Calculated properties

Q: What does r²SCAN+U give for Rb2PaTaO6 (Fm-3m)?
A: The crystal density is 7.57 g/cm3.

Q: What does r²SCAN give for Li5Mn6N6 (C222)?
A: The crystal density is 4.03 g/cm3, the atomization energy per atom is 3.82 eV atom⁻¹ and the density of states at the Fermi level is 0.273 per eV per atom.

Task: estimate the r²SCAN result for Ce3Sn (Pm-3m).
Answer: crystal density 7.73 g/cm3, atomization energy per atom 4.32 eV atom⁻¹ and density of states at the Fermi level 1.44 per eV per atom

Q: What does r²SCAN give for YNb2Si2 (P4/mbm)?
A: The crystal density is 6.22 g/cm3, the energy above the convex hull of competing phases is 188 meV per atom, the atomization energy per atom is 5.85 eV atom⁻¹ and the density of states at the Fermi level is 0.46 per eV per atom.

Task: estimate the PBE result for HoZnPO (R-3m).
Answer: crystal density 6.98 g/cm3 and energy above the convex hull of competing phases -24 meV per atom

Q: What does PBE give for Fe2AlB2 (P4/mbm)?
A: The crystal density is 5.97 g/cm3, the energy above the convex hull of competing phases is 27 meV per atom, the atomization energy per atom is 5.52 eV atom⁻¹ and the density of states at the Fermi level is 0.32 per eV per atom.

Q: What does PBE give for GdScSb (P4/nmm)?
A: The crystal density is 6.79 g/cm3, the energy above the convex hull of competing phases is -40 meV per atom, the atomization energy per atom is 4.37 eV atom⁻¹ and the density of states at the Fermi level is 0.83 per eV per atom.

As measured, Ge(SeO3)2 (P21/c) has a density of 4.336 g/cm³ (α, monoclinic, single crystal, X-ray density from lattice parameters).
Q: What does PBE give for Ge(SeO3)2 (P2_1/c)?
A: The crystal density is 4.05 g/cm3 and the atomization energy per atom is 4.11 eV atom⁻¹.

Q: What does r²SCAN give for BaCuB2O5 (C2)?
A: The crystal density is 4.24 g/cm3, the energy above the convex hull of competing phases is 17 meV per atom and the atomization energy per atom is 6.02 eV atom⁻¹.

Task: estimate the r²SCAN result for Ca2PdH4 (Imm2).
Answer: crystal density 3.34 g/cm3, energy above the convex hull of competing phases 67 meV per atom and atomization energy per atom 3.09 eV atom⁻¹

As measured, NbS2Cl2 (C2/m) has a density of 3.45 g/cm³ (monoclinic, X-ray density).
Task: estimate the r²SCAN+rVV10 result for NbS2Cl2 (C2/m).
Answer: crystal density 3.50 g/cm3, energy above the convex hull of competing phases -58 meV per atom and atomization energy per atom 4.39 eV atom⁻¹

Q: What does r²SCAN give for BaAgO2 (P4/mmm)?
A: The crystal density is 6.87 g/cm3, the energy above the convex hull of competing phases is -16 meV per atom, the atomization energy per atom is 4.27 eV atom⁻¹ and the density of states at the Fermi level is 0.15 per eV per atom.

Q: What does r²SCAN+rVV10 give for CsCuCd3Te4 (C222)?
A: The crystal density is 5.60 g/cm3 and the atomization energy per atom is 2.68 eV atom⁻¹.

Task: estimate the r²SCAN+rVV10 result for NaNiMnO4 (P-1).
Answer: crystal density 4.33 g/cm3, energy above the convex hull of competing phases -8 meV per atom and atomization energy per atom 4.75 eV atom⁻¹

Measurements on MnO (Fm-3m) find a density of 5.43 g/cm³ (293 K).
Task: estimate the r²SCAN+U result for MnO (P3).
Answer: crystal density 4.36 g/cm3 and energy above the convex hull of competing phases 106 meV per atom

Q: What does r²SCAN give for GdZnPO (R-3m)?
A: The crystal density is 6.65 g/cm3, the energy above the convex hull of competing phases is -67 meV per atom and the atomization energy per atom is 4.98 eV atom⁻¹.